Calculated properties

YPdBC (P4/nmm), (100) surface, 9.3 Å film by DFT-PBEsol => calculated band gap 0.00 eV
NiIn2 (Fddd), (010) surface, 11.7 Å film by HSE12 => calculated band gap 0.00 eV
CsScCdCl₆ (P312), (112̄0) surface, 10.0 Å film by DFT (r2SCAN) => calculated band gap 3.70 eV
CaMnFeSi2 (I-4m2), (100) surface, 5.8 Å film by hybrid DFT (HSE06) => calculated band gap 0.00 eV
Ba3La3YO9 (R3) by DFT-PBEsol => calculated band gap 2.98 eV
Y₂Au₂Pb, (100) thin film, about 8 Å thick by DFT (r2SCAN) => calculated band gap 0.00 eV
Sr2CuO2ClI (I4mm) by DFT-PBEsol => calculated band gap 0.00 eV
BeZnSe₂ (Pmn2₁) by HSEsol => calculated band gap 3.25 eV
BaCaIrZn₆ (P3m1) by r2SCAN+SOC => calculated band gap 0.00 eV
NiS2, (100) film, about 9 Å thick by hybrid DFT (HSE06) => calculated band gap 0.00 eV
PtTe5, (100) film, about 10 Å thick, with S for the outermost Te by mTASK => calculated band gap 0.00 eV
Au6CuAl2 (Fmmm), (001) surface, 6.2 Å film by hybrid DFT (HSE06) => calculated band gap 0.00 eV
Sc2PdSi2 (P4/mbm) by DFT (r2SCAN) => calculated band gap 0.00 eV
ordered Sn₁.₅Ge₂.₅C (Imm2), (100) surface, 7.7 Å film by hybrid DFT (HSE06) => calculated band gap 0.00 eV
ScAu₂AgGa₂ (P3̄m1) by hybrid DFT (HSE06) => calculated band gap 0.00 eV
In3GaTe4, sheet by hybrid DFT (HSE06) => calculated band gap 1.99 eV
Rb₃OI (P6₃/mmc) by DFT (r2SCAN) => calculated band gap 1.36 eV
Fe2PtPd (P4/mmm), (110) surface, 3.8 Å film by HISS => calculated band gap 0.00 eV
ZrNbGa (P4/nmm), (100) surface, 3.8 Å film by optB88-vdW => calculated band gap 0.00 eV
ordered LaIn₀.₅Ga₀.₅O₃ (P2₁/c) by hybrid DFT (HSE06) => calculated band gap 4.93 eV
Ga₃Al₂B₃P₈ (P222) by DFT (LDA) => calculated band gap 0.73 eV
LaPd₄Ge₂ (P4₂/mnm), (001) surface, 9.8 Å film by hybrid DFT (HSE06) => calculated band gap 0.00 eV
Ba₂LaAu (P4mm), (110) surface, 13.8 Å film by WC => calculated band gap 0.00 eV
ordered InTe₀.₄Se₀.₂S₀.₄ (R3̄m) by rev-vdW-DF2 => calculated band gap 0.00 eV
Y₃ScAl₄ (P4/mmm), (110) surface, 4.9 Å film by hybrid DFT (HSE06) => calculated band gap 0.00 eV
Na₂LaTcN₄ (C2) by EV93 => calculated band gap 1.60 eV
Nb₄MoGe₃ (I4/mcm), (101) surface, 4.5 Å film by DFT (r2SCAN) => calculated band gap 0.00 eV
HfCu₂ (I4/mmm), (110) surface, 11.5 Å film by DFT (LDA) => calculated band gap 0.00 eV
Sc₂ZrPd (P4/mmm), (110) surface, 7.0 Å film by hybrid DFT (HSE06) => calculated band gap 0.00 eV
SrPdSb (I4₁md) by DFT (r2SCAN) => calculated band gap 0.00 eV
Ca₂RhN₂ (I4/mmm), (001) surface, 12.2 Å film by DFT-PBEsol => calculated band gap 0.00 eV
ordered SrS₀.₂₅Te₀.₁₂₅Se₀.₆₂₅ (Immm) by HSEsol => calculated band gap 2.81 eV